Within rVV10, PtSnZr2Se8 in P3m1, trigonal is found to have a lowest Γ-point phonon frequency excluding acoustic modes (imaginary reported as negative) of 16.76 1/cm. K2NaInBr4 in P2/m was studied in HSE06, where its lowest Γ-point phonon frequency excluding acoustic modes (imaginary reported as negative) equals 36.18 1/cm. Within PET-OMat-S (machine-learned potential), Heusler SnCo2Fe is found to have a lowest Γ-point phonon frequency excluding acoustic modes (imaginary reported as negative) of 173.4 1/cm. Within LDA, Ni2NbSi2 in I4/mmm, tetragonal is found to have a lowest Γ-point phonon frequency excluding acoustic modes (imaginary reported as negative) of 164.2 1/cm. Within r²SCAN, TiPt2Cu in I4/mmm is found to have a lowest Γ-point phonon frequency excluding acoustic modes (imaginary reported as negative) of 111.7 1/cm. Within HSE06, Ni3Mg2As in R-3m, rhombohedral is found to have a lowest Γ-point phonon frequency excluding acoustic modes (imaginary reported as negative) of 99.39 1/cm. Ni8Re in I4/mmm, tetragonal was studied in PBEsol, where its lowest Γ-point phonon frequency excluding acoustic modes (imaginary reported as negative) equals 155.3 1/cm. Within PBEsol, L12 Fe3Pt in Pm-3m (-1.5% biaxial strain in the (111) plane) is found to have a lowest Γ-point phonon frequency excluding acoustic modes (imaginary reported as negative) of 148.4 1/cm.